{"formula": "α-Ga2O3 (R-3c) with Ti at 3.12% of the Ga positions and a dopant density of 1.3 × 10²¹ /cm³", "case": "neutral dopants repeated periodically, r2SCAN lattice constants of the undoped host, site symmetry 1, SOC neglected", "xc": "HSE06 on r²SCAN geometries", "remark": "not checked against measurements; another form is close in energy, and other methods may prefer it", "calculated band center of the majority-spin Ti d states within the gap relative to E_VBM [eV]": 3.36, "calculated onset of the majority-spin Ti d-derived gap states above the VBM [eV]": 3.36, "calculated E_top(Ti d, majority spin, in gap) − E_VBM [eV]": 3.37, "majority-spin in-gap Ti d level occupation [%]": 100, "Ti weight of the majority-spin Ti d level in the band gap [%]": 86}